Simulation summary

At the HSE06 level, C on Si's site next to Sb on Si's site in diamond cubic Si (Fd-3m) (charge 0, spin 1/2, about C3v symmetry, nucleus: Si with 4 Si at 2.35 to 2.37 Å, 3.49 Å from the atom with the most spin, mean of 3 alike) (remark: the isotropic part lacks core polarization) shows an isotropic ²⁹Si hyperfine coupling a of -12.4 MHz and an axial ²⁹Si hyperfine coupling b (A∥ = a + 2b) of -0.85 MHz.
According to HSE06, a vacancy–O defect pair (V_Si–O_i) in 4H-SiC (#186) (4H polytype, charge +1, spin 1/2, on the hexagonal site of Si, about Cs symmetry, nucleus: Si with 4 C at 1.87 to 1.90 Å, 4.57 Å from the atom with the most spin, mean of 2 alike) (remark: a lower, rearranged state exists; the isotropic part lacks core polarization) has an isotropic ²⁹Si hyperfine coupling a of -9.37 MHz and an axial ²⁹Si hyperfine coupling b (A∥ = a + 2b) of -1.29 MHz.
At the DD-PBE0 on HSE06 geometries level, a C–Ga defect pair (CO–GaSi) in α-quartz SiO2 (#154) (charge -1, spin 1, about C1 symmetry, nucleus: Si with 3 O at 1.62 to 1.63 Å and 1 C at 1.77 Å, 1.77 Å from the atom with the most spin) (remark: the isotropic part lacks core polarization) shows an isotropic ²⁹Si hyperfine coupling a of 24.8 MHz and an axial ²⁹Si hyperfine coupling b (A∥ = a + 2b) of 2.20 MHz.
According to PBEsol on HSE06 geometries, a C–O defect pair (CSi–ON) in beta-Si3N4 (charge 0, spin 1/2, on the N site with 3 Si at a mean 1.73 Å, about Cs symmetry, nucleus: Si with 4 N at 1.73 to 1.74 Å, 4.68 Å from the atom with the most spin, mean of 2 alike) (remark: the isotropic part lacks core polarization) has an isotropic ²⁹Si hyperfine coupling a of -7.54 MHz and an axial ²⁹Si hyperfine coupling b (A∥ = a + 2b) of 0.13 MHz.